DFT results

Formula & Space group & System & Method & Result \\
\hline
Sr2ZnSiC6 & P-6m2 & - & DFT-r2SCAN & magnetic moment 0.0 μB per atom \\
TeBr2Cl2 & P2/c & gap: G0W0, wavelength: 589, thickness: 500 & r²SCAN+rVV10 & calculated Kane energy of the transition across the least direct gap 1.83 eV \\